Computed values

RPBE//rev-vdW-DF2 predicts that C2H5* dissociation into CH3* and CH2* on the Al/Ni-terminated NiAl(110) surface (remark: not checked against measurements) has a reaction energy at infinite separation of the adsorbed species of 1.13 eV. r²SCAN+rVV10//rev-vdW-DF2 gives CH3C(C)CCH2(a) → CH3CC(a) + CH2C(a) on the ruthenium (0001) surface (remark: not checked against measurements) a reaction energy at infinite separation of the adsorbed species of -0.26 eV.